Computed values

crystal	symmetry	system	theory	interatomic distance of the most elongated Sc-N neighbor pair at 12.5% strain in tension [Å]	interatomic distance of the most elongated Sc-N neighbor pair at 15% strain in tension [Å]	interatomic distance of the most elongated Sc-N neighbor pair at 16.5% strain in tension [Å]	interatomic distance of the most elongated Sc-N neighbor pair at 17.5% strain in tension [Å]	interatomic distance of the most elongated Sc-N neighbor pair at 18.8% strain in tension [Å]	interatomic distance of the most elongated Sc-N neighbor pair at 20% strain in tension [Å]
AlN (aluminum nitride)	No. 186	ordered substitutional alloy with Sc occupying 1/4 of the Al sites, wurtzite, charge-neutral Al3ScN4 supercell, space group P3m1, Sc occupying entire (0001) planes, uniaxial tension along [0001], other stress components relaxed	r²SCAN	2.417	2.533	2.625	2.673	2.778	3.056